Calculated properties

(001) face of bare monoclinic ZrO2, ordered monolayer of the thiol C8H18S (R-SH → RS* + H*, R = octyl, H* on a surface anion), surface density 3.73 molecules per nm², 1 in each cell
functional: r2SCAN+rVV10 on rev-vdW-DF2 geometries
remark: this kind of calculation missed its lab check; such changes were mostly too negative; the surface may rebuild to a lower form
change in work function on coating (the step in the vacuum level, with no band bending): -1.02 eV

bare WC(0001), ending in W, ordered monolayer of the carboxylic acid C19H38O2 (R-COOH → RCOO* + ½ H2, R = octadecyl), 3.9 molecules per nm², 2 per cell
functional: BEEF-vdW on rev-vdW-DF2 geometries
remark: this kind of calculation missed its lab check; such changes were mostly too negative; a carboxylate has bent over, and binds through its carbon too
change in work function on coating: -1.26 eV

bare tetragonal SrTiO3(001), SrO-ended, ordered monolayer of the amine C8H19N (R-NH2 → RNH2*, R = octyl), surface density 3.3 molecules per nm², 1 in each cell
functional: rev-vdW-DF2
remark: this kind of calculation missed its lab check; such changes were mostly too negative
change in work function on coating (the step in the vacuum level, with no band bending): 0.21 eV

bare Ag(111) surface, ordered monolayer of the alkyne C14H26 (R-C≡CH → RCC* + ½ H2, R = dodecyl), surface density 5.56 molecules per nm², 2 in each cell
functional: rev-vdW-DF2
remark: this kind of calculation missed its lab check; such changes were mostly too negative
change in work function on coating: -1.68 eV

bare Al(111) surface, ordered monolayer of the carboxylic acid C13H23F3O2 (R-COOH → RCOO* + ½ H2, R = 12,12,12-trifluorododecyl), surface density 4.84 molecules per nm², 1 in each cell
functional: rev-vdW-DF2
remark: this kind of calculation missed its lab check; such changes were mostly too negative; a thicker slab binds a little more weakly
change in work function on coating: -0.09 eV

bare Cu(100) surface, ordered monolayer of the alcohol C10H5F17O (R-OH → RO* + ½ H2, R = 1H,1H,2H,2H-perfluorodecyl), surface density 3.16 molecules per nm², 1 in each cell
functional: rev-vdW-DF2
remark: this kind of calculation missed its lab check; such changes were mostly too negative
change in work function on coating: 0.49 eV

bare α-Al2O3(1-102) slab, ordered monolayer of the phosphonic acid C18H39O3P (R-PO(OH)2 → RPO3H* + H*, R = octadecyl, H* on a surface anion), surface density 2.74 molecules per nm², 2 in each cell
functional: optB88-vdW on rev-vdW-DF2 geometries
remark: this kind of calculation missed its lab check; such changes were mostly too negative; protons moved, so the layer isn't quite the equation's product
change in work function on coating (the step in the vacuum level, with no band bending): -0.31 eV

bare Co(0001), ordered monolayer of the thiol C11H25NS (R-SH → RS* + ½ H2, R = 11-aminoundecyl), 4.76 molecules per nm², 1 per cell
functional: optB88-vdW on rev-vdW-DF2 geometries
remark: this kind of calculation missed its lab check; such changes were mostly too negative; noisy by about 0.05 eV
change in work function on coating: -1.79 eV

hydroxylated rutile SnO2(110), with 4.7 terminal OH and 4.7 bridging OH per nm², ordered monolayer of the aminosilane C8H21NSi (O-H* + R-SiMe2(NMe2) → O-SiMe2R* + HNMe2, R = butyl), surface density 3.11 molecules per nm², 2 in each cell
functional: optB88-vdW on rev-vdW-DF2 geometries
remark: this kind of calculation missed its lab check; sensitive to the slab's thickness; such changes were mostly too negative
change in work function on coating (the step in the vacuum level, with no band bending): -0.41 eV

bare (110) surface of NiAl, ordered monolayer of the phosphonic acid C11H25O3P (R-PO(OH)2 → RPO3H* + ½ H2, R = undecyl), surface density 3.46 molecules per nm², 2 in each cell
functional: BEEF-vdW on rev-vdW-DF2 geometries
remark: this kind of calculation missed its lab check; such changes were mostly too negative
change in work function on coating: -1.62 eV

bare Ir(111) surface, ordered monolayer of the thiol C11H22S (R-SH → RS* + ½ H2, R = undec-10-enyl), surface density 3.93 molecules per nm², 1 in each cell
functional: r2SCAN+rVV10 on rev-vdW-DF2 geometries
remark: this kind of calculation missed its lab check; such changes were mostly too negative
change in work function on coating: -1.67 eV

Si(111), with one H on each top Si atom, ordered monolayer of the alkene C8H3F5 (Si-H* + R-CH=CH2 → Si-CH2CH2R*, R = pentafluorophenyl), 3.13 molecules per nm², 2 per cell
functional: r2SCAN+rVV10 on rev-vdW-DF2 geometries
remark: this kind of calculation missed its lab check; such changes were mostly too negative
change in work function on coating (the step in the vacuum level, with no band bending): 0.91 eV